DFT results

* a free-standing (111) film of 5 cation layers cut from polar orthorhombic (Pca21) ZrO2, polar axis c, with 2 H2O taken up on each face per 46 Å² cell: PBEsol on r²SCAN+rVV10 geometries (remark: not checked against measurements) parent bulk phase energy with the monoclinic (P21/c) bulk set to zero 52.3 meV per cation
* freestanding HfO2 membrane with (112) faces and 8 cation layers, derived from the tetragonal P42/nmc polymorph, indices based on a 3.6 × 3.6 × 5.2 Å unit cell, F substituted for 3 O per 36 Å² on each face, 2 F per O removed: PBEsol on r²SCAN+rVV10 geometries (remark: not checked against measurements) parent bulk phase energy with the monoclinic (P21/c) bulk set to zero 134.8 meV per cation
* a free-standing (001) film of 2 cation layers cut from polar orthorhombic (Pca21) Hf0.5Zr0.5O2, polar axis c, Hf and Zr in alternate planes, with 1 × (F⁻ added on the positive face and O replaced by F on the negative face) per 26 Å² cell: r²SCAN+rVV10 (remark: not checked against measurements) parent bulk phase energy with the monoclinic (P21/c) bulk set to zero 39.3 meV per cation